First-principles data

According to PBEsol on r2SCAN+rVV10 geometries, a free-standing (101) film of 8 cation layers cut from polar orthorhombic (Pca21) ZrO2 (polar axis c, 1×2 cell, with 1 × (OH⁻ added on the positive face and H⁺ added on the negative face) per 74 Å² cell) (remark: not checked against measurements; sensitive to the arrangement of H) has a vacuum level at the polarization's positive face minus that at its negative face of -0.77 eV.

According to PBEsol on r2SCAN+rVV10 geometries, a freestanding polar orthorhombic (Pmn2_1) HfO₂ (011) slab with 5 cation layers (hkl for a 3.4 × 5.1 × 3.8 Å cell, 1 × (F⁻ added on the + face, O → F on the − face) per 43 Å² cell) (remark: not checked against measurements; it may have no barrier to the lower form; only metastable) has a vacuum level at the polarization's positive face minus that at its negative face of 0.41 eV.

At the r2SCAN on r2SCAN+rVV10 geometries level, a free-standing (101) film of 8 cation layers cut from polar orthorhombic (Pca21) Hf0.5Zr0.5O2 (polar axis c, Hf and Zr in alternate planes, in-plane lattice relaxed, with areas as cut, with 1 × (OH⁻ added on the positive face and H⁺ added on the negative face) per 37 Å² cell) (remark: not checked against measurements; sensitive to the arrangement of H) shows a vacuum level at the polarization's positive face minus that at its negative face of -0.05 eV.